With r2SCAN+D3(BJ), we obtain for WSe2 (P-6m2) (pressurized to 8 GPa) an average electron effective mass of 0.45 m_e.
With hybrid DFT (HSE06), we obtain for LuAgS2 (I41md) (pressurized to 1.5 GPa) an average electron effective mass of 0.27 m_e.
With hybrid DFT (HSE06), we obtain for Cd2TeSO8 (P-4m2) an average electron effective mass of 0.51 m_e.
With DFT (PBEsol), we obtain for C4H10F4GeS2 (P21/c) (pressurized to 6 GPa) an average electron effective mass of 1.66 m_e.
Calculations on C7H7ClO4 (P-1) (+4.5% biaxial strain parallel to (010)) with r2SCAN+D3(BJ) (remark: doubtful) yield an average electron effective mass of 7.21 m_e.
With AM05, we obtain for MgAg2ZrSe4 (I-4) (+3.6% biaxial strain parallel to (001)) an average electron effective mass of 0.72 m_e.
With DFT (r2SCAN), we obtain for Sr9Te2SeC9 (P-62m) an average electron effective mass of 1.24 m_e.
Calculations on SiN2 (Pa-3) (+1.2% biaxial strain parallel to (001)) with hybrid DFT (HSE06) yield an average electron effective mass of 0.59 m_e.
Calculations on Pb3Sb2O8 (C2/m) (+3% biaxial strain parallel to (001)) with r2SCAN+rVV10 yield an average electron effective mass of 0.39 m_e.
Calculations on Rb5CuAs2 (R-3m) with DFT (r2SCAN) yield an average electron effective mass of 0.22 m_e.
With hybrid DFT (HSE06), we obtain for tetragonal AgGaS2 (+3.6% biaxial strain parallel to (100)) an average electron effective mass of 0.19 m_e.
With rSCAN, we obtain for SiO2 (I-42d) (pressurized to 6 GPa) an average electron effective mass of 0.50 m_e. In experiments on SiO2 (amorphous), the electron mass is 0.5 m_e (film, tunnelling effective mass, thermally grown thin oxide, Fowler-Nordheim tunnelling).